Relaxed structures from a DFT study of C on N's site next to C on N's site in BN (F-43m)

They can include metastable forms and reference structures, such as a clean host or a free molecule. Learned potentials proposed many of the starting structures, and made any amorphous part.

A periodic cell (B128C2N126, charge +1, net moment 1 μB), relaxed in DD-r2SCAN (22.4% exact exchange):
256
Lattice="-7.1836 7.1836 7.1836 7.1836 -7.1836 7.1836 7.1836 7.1836 -7.1836" pbc="T T T"
N 8.081 6.282 -6.28
B 7.193 5.392 -5.376
B 5.389 7.185 -5.387
N 8.087 4.502 -4.47
N 6.286 6.283 -4.491
N 4.491 8.08 -4.491
B 7.183 3.599 -3.585
B 5.386 5.388 -3.592
B 3.593 7.182 -3.595
B 3.588 10.769 -3.588
N 4.477 2.692 -2.688
N 8.087 2.713 -2.681
N 6.283 4.49 -2.693
N 4.492 6.283 -2.698
N 2.697 8.078 -2.697
N 2.687 11.667 -2.686
B 3.581 1.794 -1.791
B 7.193 1.807 -1.792
B 10.784 1.803 -1.788
B 5.386 3.591 -1.795
B 8.983 3.604 -1.785
B 3.595 5.382 -1.802
B 7.185 5.39 -1.794
B 5.395 7.18 -1.802
B 3.601 8.973 -1.802
B 1.799 10.756 -1.792
N 0.896 0.895 -0.894
N 4.486 0.896 -0.897
N 8.081 0.903 -0.901
N 11.676 0.9 -0.894
N 2.691 2.691 -0.896
N 6.286 2.692 -0.9
N 9.881 2.698 -0.894
N 4.492 4.485 -0.9
N 8.083 4.494 -0.893
N 2.702 6.277 -0.906
N 6.289 6.284 -0.899
N 4.503 8.077 -0.908
N 2.704 9.869 -0.904
N 0.893 11.643 -0.867
B 0.001 0.001 0.005
B 3.588 -0.003 0.007
B 7.184 0.005 0.002
B 10.772 0.006 -0.003
B 1.795 1.795 0.003
B 5.389 1.796 0.002
B 8.982 1.801 0.002
B 0.002 3.591 0
B 3.593 3.589 -0.002
B 7.186 3.592 0.001
B 1.8 5.378 -0.012
B 5.395 5.381 -0.003
B 3.623 7.162 -0.022
B 1.831 8.935 -0.026
B 3.594 10.771 0.005
N 4.493 -0.895 0.9
N 8.08 -0.894 0.895
N 11.669 -0.897 0.896
N -0.897 0.897 0.9
N 2.694 0.897 0.9
N 6.287 0.899 0.897
N 9.877 0.9 0.897
N 0.899 2.694 0.899
N 4.491 2.692 0.897
N 8.082 2.693 0.899
N -0.898 4.493 0.9
N 2.697 4.486 0.894
N 6.289 4.485 0.898
N 9.875 4.489 0.902
N 0.903 6.274 0.879
N 4.503 6.275 0.894
N 8.08 6.285 0.901
N 2.753 8.057 0.874
N -0.903 11.664 0.906
C 1.023 9.713 1.063
B 3.601 -1.789 1.803
B 7.184 -1.793 1.796
B 10.765 -1.792 1.795
B 1.799 0.002 1.801
B 5.39 0.003 1.798
B 8.979 0.002 1.795
B 0.002 1.796 1.796
B 3.593 1.796 1.796
B 7.185 1.796 1.796
B 10.777 1.796 1.796
B -1.795 3.591 1.796
B 1.799 3.59 1.792
B 5.39 3.589 1.795
B 8.979 3.59 1.797
B 0.01 5.384 1.785
B 3.601 5.381 1.79
B 7.184 5.385 1.797
B 1.831 7.157 1.752
B 5.394 7.18 1.794
B -0.165 8.98 1.796
B 3.62 8.979 1.796
B 1.831 10.802 1.841
C 1.023 8.246 2.53
N 4.503 -2.684 2.699
N 8.08 -2.693 2.692
N 11.66 -2.688 2.692
N 2.697 -0.894 2.698
N 6.289 -0.893 2.695
N 9.875 -0.897 2.691
N 0.899 0.898 2.694
N 4.491 0.9 2.696
N 8.082 0.899 2.694
N -0.897 2.695 2.693
N 2.694 2.695 2.693
N 6.287 2.693 2.696
N 9.877 2.692 2.695
N 0.897 4.493 2.689
N 4.493 4.487 2.693
N 8.08 4.486 2.698
N -0.903 6.295 2.687
N 2.704 6.279 2.686
N 6.287 6.283 2.696
N 4.499 8.08 2.696
N -0.947 9.892 2.709
N 2.753 9.901 2.718
B 3.623 -3.57 3.614
B 7.184 -3.591 3.593
B 10.764 -3.591 3.593
B 1.799 -1.786 3.605
B 5.395 -1.789 3.596
B 8.977 -1.798 3.589
B 0.002 0.001 3.592
B 3.593 0.003 3.594
B 7.186 0 3.592
B -1.793 1.794 3.589
B 1.795 1.797 3.59
B 5.389 1.796 3.591
B 8.982 1.791 3.591
B 0.001 3.59 3.588
B 3.588 3.595 3.586
B 7.184 3.587 3.591
B -1.818 5.371 3.602
B 1.799 5.391 3.572
B 5.385 5.39 3.587
B 8.975 5.381 3.596
B 3.594 7.188 3.588
B 7.18 7.182 3.594
B -1.831 8.985 3.598
B 1.831 9.024 3.619
B -0.122 7.105 3.671
N 4.503 -4.485 4.5
N 8.08 -4.492 4.491
N 2.702 -2.685 4.499
N 6.289 -2.692 4.492
N 9.875 -2.697 4.488
N 0.899 -0.893 4.495
N 4.492 -0.894 4.493
N 8.083 -0.903 4.486
N -0.895 0.898 4.486
N 2.691 0.901 4.489
N 6.286 0.9 4.493
N -2.691 2.692 4.487
N 0.896 2.697 4.486
N 4.486 2.696 4.489
N 8.081 2.689 4.494
N -0.901 4.493 4.488
N 2.687 4.497 4.484
N 6.283 4.487 4.493
N -2.701 6.283 4.493
N 0.893 6.316 4.46
N 4.489 6.288 4.488
N 8.078 6.277 4.499
N -0.903 8.089 4.481
N 2.704 8.09 4.497
B 7.184 -5.388 5.391
B 5.395 -3.588 5.395
B 8.977 -3.595 5.386
B 3.595 -1.79 5.394
B 7.185 -1.798 5.386
B 1.794 0.003 5.39
B 5.386 0.001 5.388
B 8.983 -0.012 5.378
B 0 1.796 5.385
B 3.581 1.797 5.384
B 7.193 1.785 5.384
B -1.799 3.587 5.39
B 1.791 3.595 5.381
B 5.366 3.601 5.371
B -3.601 5.38 5.396
B -0.015 5.381 5.395
B 3.583 5.396 5.38
B 7.168 5.395 5.381
B -5.393 7.18 5.395
B -1.818 7.174 5.405
B 1.799 7.203 5.385
B 5.385 7.189 5.386
N 6.289 -4.489 6.291
N 4.492 -2.692 6.291
N 8.083 -2.699 6.282
N 2.691 -0.895 6.289
N 6.283 -0.898 6.286
N 0.896 0.9 6.286
N 4.477 0.9 6.281
N 8.087 0.879 6.274
N -0.897 2.695 6.283
N 2.686 2.699 6.282
N 6.281 2.687 6.296
N -2.695 4.488 6.288
N 0.894 4.498 6.278
N 4.482 4.493 6.283
N -4.496 6.278 6.292
N -0.901 6.288 6.283
N 2.687 6.292 6.279
N 6.283 6.283 6.289
B 7.061 3.671 7.105
B 5.39 -5.386 7.187
B 3.593 -3.59 7.187
B 1.794 -1.794 7.187
B 5.386 -1.796 7.185
B 0 -0.001 7.183
B 3.58 0 7.184
B 7.183 -0.007 7.177
B -1.79 1.794 7.181
B 1.789 1.798 7.182
B 5.353 1.791 7.178
B -0.003 3.593 7.183
B 3.576 3.595 7.181
B -5.385 5.385 7.204
B -1.799 5.386 7.189
B 1.791 5.394 7.181
B 5.366 5.405 7.175
N 4.491 -4.489 8.084
N 4.477 -0.903 8.084
N -0.896 0.897 8.081
N 2.686 0.898 8.082
N 6.237 0.884 8.068
N -2.684 2.695 8.081
N 0.895 2.696 8.08
N 4.472 2.696 8.08
N -4.479 4.496 8.091
N -0.897 4.493 8.081
N 2.686 4.494 8.077
B 3.581 -1.8 8.982
B 1.789 -0.002 8.982
B 5.353 -0.006 8.975
B -0.002 1.796 8.98
B 3.573 1.796 8.98
B -1.79 3.595 8.982
B 1.789 3.594 8.978
B 5.353 3.598 8.985
N 4.486 -2.695 9.88
N 2.686 -0.902 9.883
N 0.895 0.895 9.88
N 4.472 0.895 9.88
N -0.896 2.695 9.879
N 2.686 2.694 9.878
B 3.576 -0.003 10.779
B -1.79 1.798 10.779
B 1.789 1.794 10.778
N -0.897 0.897 11.677
N 2.686 0.893 11.678

A periodic cell (B128C2N126), relaxed in DD-r2SCAN (22.4% exact exchange):
256
Lattice="-7.1836 7.1836 7.1836 7.1836 -7.1836 7.1836 7.1836 7.1836 -7.1836" pbc="T T T"
B 7.185 7.178 -7.176
N 8.081 6.277 -6.278
N 6.287 8.079 -6.283
B 7.189 5.38 -5.375
B 5.387 7.182 -5.386
N 8.087 4.496 -4.469
N 6.284 6.282 -4.489
N 4.491 8.081 -4.491
B 7.183 3.596 -3.587
B 5.383 5.389 -3.591
B 3.592 7.184 -3.592
B 3.589 10.772 -3.588
N 4.468 2.696 -2.685
N 8.087 2.714 -2.687
N 6.279 4.49 -2.693
N 4.491 6.285 -2.696
N 2.698 8.079 -2.694
N 2.689 11.666 -2.683
B 3.579 1.795 -1.789
B 7.189 1.808 -1.804
B 10.786 1.8 -1.793
B 5.383 3.593 -1.794
B 8.983 3.6 -1.793
B 3.593 5.385 -1.798
B 7.184 5.388 -1.795
B 1.799 7.175 -1.798
B 5.397 7.183 -1.802
B 3.602 8.975 -1.797
B 1.798 10.754 -1.778
N 0.897 0.893 -0.891
N 4.484 0.898 -0.897
N 8.081 0.905 -0.906
N 11.679 0.898 -0.894
N 2.689 2.692 -0.893
N 6.284 2.694 -0.901
N 9.881 2.696 -0.897
N 4.491 4.487 -0.898
N 8.082 4.492 -0.895
N 2.705 6.278 -0.905
N 6.291 6.283 -0.9
N 0.903 8.062 -0.904
N 4.512 8.078 -0.911
N 2.71 9.866 -0.898
N 0.896 11.631 -0.855
B 3.589 -0.003 0.004
B 7.185 0.007 -0.006
B 10.773 0.004 -0.003
B 1.794 1.794 0.005
B 5.387 1.797 -0.001
B 8.981 1.799 -0.003
B 0.002 3.593 0.002
B 3.592 3.591 0.001
B 7.185 3.59 0
B 1.799 5.385 -0.008
B 5.397 5.381 0
B 8.976 5.386 0.002
B 3.631 7.169 -0.014
B 1.838 8.929 0.005
B 1.798 12.554 0.022
N 4.495 -0.894 0.898
N 8.08 -0.891 0.893
N 11.668 -0.897 0.898
N 2.693 0.896 0.901
N 6.287 0.901 0.896
N 9.877 0.9 0.896
N 0.898 2.695 0.9
N 4.491 2.693 0.898
N 8.082 2.692 0.898
N -0.899 4.493 0.898
N 2.698 4.489 0.896
N 6.291 4.483 0.899
N 9.872 4.486 0.9
N 0.903 6.279 0.878
N 4.512 6.272 0.894
N 8.08 6.283 0.901
N 2.774 8.048 0.865
C 0.994 9.736 1.04
B 1.839 7.188 1.746
B 3.602 -1.794 1.801
B 7.185 -1.79 1.794
B 10.763 -1.789 1.796
B 1.798 -0.003 1.8
B 5.391 0.003 1.796
B 8.978 0.004 1.795
B 0.001 1.796 1.796
B 3.592 1.796 1.796
B 7.185 1.796 1.796
B 10.776 1.796 1.796
B -1.796 3.593 1.796
B 1.797 3.595 1.793
B 5.391 3.589 1.797
B 8.978 3.588 1.798
B 0.005 5.396 1.785
B 3.602 5.386 1.792
B 7.185 5.382 1.799
B 5.398 7.178 1.797
B -0.209 8.982 1.794
B 3.623 8.98 1.796
B 1.838 10.771 1.847
C 0.994 8.219 2.557
N 4.512 -2.68 2.698
N 8.08 -2.691 2.692
N 11.652 -2.685 2.696
N 2.698 -0.897 2.697
N 6.291 -0.891 2.694
N 9.872 -0.894 2.693
N 0.898 0.897 2.692
N 4.491 0.899 2.695
N 8.082 0.9 2.695
N -0.897 2.697 2.692
N 2.693 2.696 2.692
N 6.287 2.691 2.697
N 9.877 2.692 2.697
N 0.897 4.499 2.687
N 4.495 4.486 2.695
N 8.08 4.483 2.7
N -0.915 6.296 2.68
N 2.71 6.285 2.683
N 6.291 6.279 2.699
N 4.508 8.079 2.697
N -0.963 9.892 2.709
N 2.774 9.911 2.728
B 3.631 -3.578 3.607
B 7.185 -3.59 3.594
B 10.759 -3.589 3.596
B 1.799 -1.793 3.601
B 5.397 -1.789 3.593
B 8.976 -1.795 3.591
B 0.002 -0.001 3.591
B 3.592 0.001 3.592
B 7.186 0.002 3.593
B -1.793 1.797 3.589
B 1.794 1.798 3.588
B 5.387 1.795 3.594
B 8.981 1.793 3.596
B 0.001 3.598 3.585
B 3.589 3.595 3.588
B 7.185 3.585 3.598
B -1.807 5.387 3.59
B 1.798 5.405 3.571
B 5.389 5.385 3.595
B 8.975 5.378 3.601
B -0.072 7.204 3.572
B 3.597 7.189 3.587
B 7.183 7.176 3.6
B -1.839 8.987 3.605
B 1.839 9.03 3.588
N 0.896 6.328 4.448
N 4.512 -4.486 4.504
N 8.08 -4.492 4.493
N 2.705 -2.687 4.498
N 6.291 -2.691 4.493
N 9.872 -2.694 4.49
N 0.898 -0.895 4.493
N 4.491 -0.895 4.491
N 8.082 -0.901 4.487
N -0.893 0.898 4.484
N 2.689 0.9 4.486
N 6.284 0.898 4.494
N -2.689 2.694 4.487
N 0.897 2.699 4.484
N 4.484 2.694 4.49
N 8.081 2.687 4.499
N -0.898 4.499 4.482
N 2.689 4.5 4.483
N 6.285 4.481 4.5
N -2.701 6.286 4.49
N 4.493 6.285 4.491
N 8.079 6.27 4.505
N -0.915 8.096 4.48
N 2.71 8.093 4.491
B 7.185 -5.391 5.394
B 5.397 -3.591 5.395
B 8.976 -3.593 5.389
B 3.593 -1.794 5.391
B 7.184 -1.796 5.388
B 1.792 0.001 5.387
B 5.383 -0.001 5.387
B 0.002 1.799 5.382
B 3.579 1.797 5.381
B 7.189 1.784 5.396
B -1.794 3.594 5.385
B 1.791 3.6 5.378
B 5.376 3.59 5.387
B -3.596 5.382 5.394
B -0.007 5.404 5.372
B 3.587 5.393 5.383
B 7.176 5.372 5.404
B -5.392 7.175 5.398
B -1.807 7.186 5.389
B 1.798 7.205 5.371
B 5.389 7.181 5.391
N 6.291 -4.49 6.293
N 4.491 -2.693 6.289
N 8.082 -2.697 6.284
N 2.688 -0.898 6.286
N 6.279 -0.898 6.286
N 0.896 0.9 6.284
N 4.468 0.896 6.278
N -0.893 2.699 6.28
N 2.684 2.699 6.28
N 6.269 2.679 6.297
N -2.691 4.49 6.286
N 0.896 4.505 6.271
N 4.483 4.49 6.286
N -4.495 6.276 6.294
N -0.898 6.294 6.277
N 2.689 6.293 6.276
N 6.285 6.276 6.295
B 5.391 -5.388 7.187
B 3.592 -3.592 7.185
B 5.383 -1.797 7.183
B 0.001 -0.001 7.183
B 3.575 -0.003 7.181
B 7.183 -0.004 7.18
B -1.786 1.796 7.179
B 1.788 1.798 7.18
B 5.344 1.788 7.172
B -3.586 3.586 7.189
B 0 3.599 7.176
B 3.575 3.596 7.18
B 7.109 3.574 7.202
B -1.794 5.391 7.182
B 1.791 5.398 7.176
B 5.376 5.389 7.186
N 4.491 -4.49 8.083
N 4.468 -0.906 8.08
N -0.892 0.897 8.081
N 2.682 0.897 8.081
N 6.221 0.883 8.067
N -2.676 2.696 8.08
N 0.895 2.698 8.078
N 4.464 2.696 8.08
N -4.474 4.49 8.094
N -0.893 4.496 8.077
N 2.684 4.496 8.077
N 6.269 4.479 8.097
B 3.579 -1.803 8.981
B 1.788 -0.004 8.983
B 5.344 -0.013 8.973
B 0 1.796 8.98
B 3.57 1.796 8.98
B -1.786 3.597 8.98
B 1.788 3.596 8.977
B 5.344 3.604 8.987
N 4.484 -2.694 9.878
N 2.684 -0.904 9.883
N 0.895 0.894 9.882
N 4.464 0.896 9.88
N -0.892 2.695 9.879
N 2.682 2.695 9.879
B 3.576 -0.004 10.78
B -1.786 1.796 10.781
B 1.788 1.793 10.78
N -0.893 0.893 11.68
N 2.684 0.893 11.68

A periodic cell (B128C2N126, charge -1, net moment 1 μB), relaxed in DD-r2SCAN (22.4% exact exchange):
256
Lattice="-7.1836 7.1836 7.1836 7.1836 -7.1836 7.1836 7.1836 7.1836 -7.1836" pbc="T T T"
B 7.185 7.178 -7.179
N 8.081 6.282 -6.282
B 5.387 7.183 -5.385
N 8.084 4.502 -4.472
N 6.283 6.287 -4.487
N 4.489 8.082 -4.49
B 7.185 3.591 -3.592
B 5.384 5.389 -3.589
B 8.977 5.387 -3.588
B 3.59 7.185 -3.59
B 3.591 10.775 -3.591
N 4.476 2.697 -2.687
N 8.084 2.711 -2.682
N 6.28 4.493 -2.69
N 4.489 6.287 -2.694
N 2.695 8.081 -2.695
B 3.586 1.798 -1.792
B 10.781 1.793 -1.793
B 5.384 3.594 -1.794
B 8.977 3.595 -1.796
B 3.59 5.389 -1.794
B 7.182 5.388 -1.795
B 5.39 7.186 -1.797
B 3.598 8.982 -1.798
B 1.799 10.768 -1.785
N 0.897 0.896 -0.895
N 4.485 0.9 -0.895
N 8.082 0.901 -0.901
N 11.679 0.897 -0.892
N 2.69 2.694 -0.895
N 6.283 2.696 -0.897
N 9.879 2.695 -0.895
N 4.489 4.49 -0.896
N 8.08 4.494 -0.893
N 2.698 6.281 -0.902
N 6.287 6.286 -0.897
N 4.502 8.081 -0.906
N 2.713 9.875 -0.911
N 0.899 11.666 -0.89
B 3.591 0 0.001
B 7.185 0.004 -0.005
B 10.775 0.001 0
B 1.794 1.795 0.003
B 5.387 1.798 -0.001
B 8.979 1.797 -0.003
B -0.001 3.592 0
B 3.59 3.593 0.002
B 7.183 3.592 0
B 10.774 3.59 -0.001
B 1.793 5.388 -0.003
B 5.39 5.386 0.002
B 8.976 5.387 0.001
B 0.001 7.185 0.001
B 3.607 7.181 -0.002
B 1.815 8.962 0.004
B 1.799 12.561 0.008
N 4.496 -0.892 0.897
N 8.081 -0.895 0.896
N 11.668 -0.895 0.9
N -0.897 0.896 0.901
N 2.692 0.898 0.9
N 6.287 0.9 0.897
N 9.876 0.899 0.898
N 0.897 2.694 0.899
N 4.489 2.693 0.899
N 8.081 2.693 0.898
N 2.695 4.488 0.898
N 6.288 4.487 0.9
N 9.873 4.487 0.899
N 0.9 6.274 0.881
N 4.502 6.278 0.897
N 8.08 6.285 0.9
N 2.74 8.061 0.878
C 0.942 9.853 0.923
B 3.598 -1.794 1.794
B 7.184 -1.794 1.794
B 10.769 -1.792 1.798
B 1.796 -0.004 1.797
B 5.39 0.002 1.794
B 8.978 0.002 1.796
B 0 1.796 1.796
B 3.591 1.796 1.796
B 7.184 1.796 1.796
B 10.774 1.796 1.796
B 1.796 3.596 1.795
B 5.39 3.589 1.799
B 8.978 3.59 1.797
B 0.002 5.397 1.79
B 3.598 5.386 1.799
B 7.184 5.385 1.799
B 1.815 7.187 1.779
B 5.389 7.182 1.798
B -0.098 8.98 1.796
B 3.595 8.98 1.796
B 1.815 10.772 1.814
B 0.002 12.562 1.803
N 4.502 -2.686 2.695
N 8.08 -2.694 2.693
N 11.66 -2.687 2.698
N 2.695 -0.896 2.695
N 6.288 -0.895 2.693
N 9.873 -0.895 2.694
N 0.897 0.898 2.694
N 4.489 0.898 2.693
N 8.081 0.899 2.694
N -0.897 2.695 2.692
N 2.692 2.694 2.693
N 6.287 2.691 2.696
N 9.876 2.693 2.695
N 0.898 4.493 2.691
N 4.496 4.484 2.696
N 8.081 4.487 2.697
N -0.916 6.281 2.687
N 2.713 6.272 2.692
N 6.289 6.282 2.697
C 0.942 8.106 2.67
N 4.499 8.079 2.697
N -0.938 9.889 2.706
N 2.74 9.898 2.715
B 3.607 -3.589 3.595
B 7.182 -3.592 3.592
B 10.768 -3.589 3.595
B 5.39 -1.794 3.59
B 8.976 -1.795 3.592
B -0.001 -0.001 3.592
B 3.59 -0.001 3.591
B 7.183 0 3.593
B -1.794 1.798 3.59
B 1.794 1.796 3.59
B 5.387 1.794 3.593
B 8.979 1.795 3.596
B 0.001 3.597 3.588
B 3.591 3.592 3.592
B 7.185 3.588 3.598
B -1.8 5.388 3.586
B 1.799 5.398 3.585
B 5.39 5.384 3.596
B 8.979 5.384 3.595
B -0.03 7.201 3.575
B 3.592 7.184 3.592
B 7.184 7.18 3.596
B -1.813 8.985 3.6
B 1.815 8.997 3.588
N 4.502 -4.489 4.498
N 8.08 -4.492 4.491
N 2.698 -2.69 4.494
N 6.287 -2.694 4.49
N 9.873 -2.693 4.491
N 0.897 -0.894 4.494
N 4.489 -0.898 4.489
N 8.08 -0.902 4.486
N -0.896 0.9 4.487
N 2.69 0.898 4.488
N 6.283 0.896 4.489
N -2.688 2.695 4.484
N 0.897 2.696 4.487
N 4.485 2.692 4.488
N 8.081 2.691 4.494
N -4.49 4.489 4.491
N -0.897 4.493 4.486
N 2.694 4.49 4.489
N 6.286 4.485 4.494
N -2.698 6.287 4.489
N 0.899 6.293 4.483
N 4.495 6.282 4.494
N 8.081 6.282 4.494
N -0.916 8.088 4.495
N 2.713 8.084 4.504
B 7.184 -5.39 5.391
B 5.39 -3.594 5.39
B 8.976 -3.592 5.389
B 3.59 -1.797 5.387
B 7.182 -1.796 5.388
B 1.792 0 5.388
B 5.384 -0.002 5.387
B 8.977 -0.003 5.389
B 0 1.798 5.386
B 3.586 1.794 5.385
B 7.185 1.789 5.397
B -1.794 3.596 5.385
B 1.795 3.595 5.385
B 5.383 3.586 5.389
B -3.592 5.388 5.388
B 0.001 5.396 5.38
B 3.592 5.388 5.388
B 7.185 5.38 5.396
B -5.388 7.18 5.391
B -1.8 7.19 5.387
B 1.799 7.191 5.378
B 5.39 7.18 5.392
B 0.002 8.986 5.379
N 6.288 -4.491 6.289
N 4.489 -2.695 6.286
N 8.08 -2.698 6.282
N 2.689 -0.898 6.286
N 6.28 -0.901 6.283
N 0.896 0.9 6.286
N 4.476 0.894 6.279
N 8.084 0.881 6.274
N -0.895 2.697 6.283
N 2.689 2.694 6.284
N 6.268 2.687 6.281
N -2.689 4.493 6.283
N 0.898 4.493 6.283
N 4.486 4.489 6.287
N -4.49 6.285 6.287
N -0.897 6.29 6.283
N 2.694 6.286 6.286
N 6.286 6.282 6.291
B 5.39 -5.39 7.186
B 5.384 -1.797 7.182
B -0.001 0 7.184
B 3.584 -0.003 7.181
B -1.794 1.798 7.182
B 1.793 1.797 7.183
B 5.37 1.79 7.177
B -3.591 3.592 7.184
B 0 3.595 7.181
B 3.587 3.592 7.184
B 7.154 3.574 7.201
B -1.794 5.391 7.18
B 1.795 5.391 7.181
B 5.383 5.387 7.19
N 4.489 -4.491 8.082
N 6.283 -2.695 8.08
N 4.476 -0.905 8.079
N -0.896 0.898 8.082
N 2.688 0.897 8.081
N 6.245 0.886 8.07
N -2.685 2.696 8.079
N 0.897 2.695 8.081
N 4.477 2.695 8.081
N -4.471 4.503 8.084
N -0.895 4.493 8.079
N 2.689 4.492 8.081
N 6.268 4.495 8.089
B 5.387 -3.591 8.978
B 3.586 -1.8 8.978
B 1.793 -0.001 8.981
B 5.37 -0.007 8.974
B -0.001 1.796 8.98
B 3.585 1.796 8.98
B -1.794 3.594 8.978
B 1.793 3.593 8.979
B 5.37 3.599 8.986
N 4.485 -2.697 9.876
N 2.689 -0.9 9.879
N 0.897 0.897 9.879
N 4.477 0.897 9.879
N -0.896 2.694 9.878
N 2.688 2.695 9.879
B 3.587 0 10.776
B -1.794 1.794 10.778
B 1.793 1.795 10.777
N -0.895 0.895 11.677
N 2.689 0.897 11.676
